First-principles data

## silver zinc sulfide Ag2ZnS2 in P21/c
PET-OMAD-S (machine-learned potential) results
lowest zone-center optical phonon frequency (negative if imaginary): -30.33 cm⁻¹

## C14H8S6 in P21/c, under an applied pressure of 3 GPa
rVV10 results
lowest zone-center optical phonon frequency (negative if imaginary): 18.58 cm⁻¹

## magnesium cadmium telluride Mg2Cd5Te7 in R3m
PET-MAD-S 1.6 (machine-learned potential) results
lowest zone-center optical phonon frequency (negative if imaginary): 14.57 cm⁻¹

## P2Se3 in P-3m1
MACE-MPA-0+D3(BJ) (machine-learned potential) results
lowest zone-center optical phonon frequency (negative if imaginary): 70.33 cm⁻¹

## C20H18N4 in P-1
r2SCAN+D3(BJ) results
lowest zone-center optical phonon frequency (negative if imaginary): 59.55 cm⁻¹

## Mg2Hg2Zn3S7 in Cm
MACE-MPA-0 (machine-learned potential) results
lowest zone-center optical phonon frequency (negative if imaginary): 25.43 cm⁻¹

## Lu2TiNbO7 in Cmcm
MACE-MPA-0 (machine-learned potential) results
lowest zone-center optical phonon frequency (negative if imaginary): -282.1 cm⁻¹

## ordered Ga0.5Al0.5Te in P-6m2
LDA results
lowest zone-center optical phonon frequency (negative if imaginary): 20.63 cm⁻¹

## intermetallic ScPtAu7 in Imm2
PBEsol results
lowest zone-center optical phonon frequency (negative if imaginary): 66.11 cm⁻¹

## vanadium nickel selenide VNi2Se6 in C2/m
rVV10 results
lowest zone-center optical phonon frequency (negative if imaginary): -55.28 cm⁻¹

## ordered Ba0.5Sr0.5Sc2O4 in P-31m
SevenNet-l3i5 (machine-learned potential) results
lowest zone-center optical phonon frequency (negative if imaginary): -47.78 cm⁻¹

## Al7P4Sb3 in R3m
MACE-MPA-0 (machine-learned potential) results
lowest zone-center optical phonon frequency (negative if imaginary): 34.97 cm⁻¹

## Pt3RuNi4 in Pmm2
MACE-MPA-0 (machine-learned potential) results
lowest zone-center optical phonon frequency (negative if imaginary): 51.86 cm⁻¹

## Ag2CuIn in P3m1
PBEsol results
lowest zone-center optical phonon frequency (negative if imaginary): 54.80 cm⁻¹

## ordered Zn0.2Cd0.8Se0.4Te0.6 in Cm
Stillinger-Weber (force field) results
lowest zone-center optical phonon frequency (negative if imaginary): 48.82 cm⁻¹

## intermetallic Ni6Cu5Al in Immm
EAM (force field) results
lowest zone-center optical phonon frequency (negative if imaginary): 108.5 cm⁻¹

## intermetallic Nb2Ti4Co3 in P-3m1
SevenNet-l3i5 (machine-learned potential) results
lowest zone-center optical phonon frequency (negative if imaginary): 50.83 cm⁻¹

## PbCdTeO6 in P312
PET-OMat-S (machine-learned potential) results
lowest zone-center optical phonon frequency (negative if imaginary): 61.31 cm⁻¹

## cubic TiLaO3
PBEsol results
lowest zone-center optical phonon frequency (negative if imaginary): 73.74 cm⁻¹

## KScRu2O6 in P4/mmm
SevenNet-l3i5 (machine-learned potential) results
lowest zone-center optical phonon frequency (negative if imaginary): -258.2 cm⁻¹

## Cu8SF6 in R-3
PET-MAD-S 1.6+D3(BJ) (machine-learned potential) results
remark: doubtful: it relaxed to a cell whose proportions differ from the given one's by over 8%
lowest zone-center optical phonon frequency (negative if imaginary): 64.68 cm⁻¹

## copper antimonide Cu7Sb in Fm-3m
GFN1-xTB (tight binding) results
lowest zone-center optical phonon frequency (negative if imaginary): 63.85 cm⁻¹

## potassium barium phosphide KBaP in F-43m
PBEsol results
lowest zone-center optical phonon frequency (negative if imaginary): 116.8 cm⁻¹
birefringence Δn (ne − no): 0.000

## iron cobalt arsenide Fe4CoAs4 in I4/m
MACE-MPA-0 (machine-learned potential) results
lowest zone-center optical phonon frequency (negative if imaginary): 92.11 cm⁻¹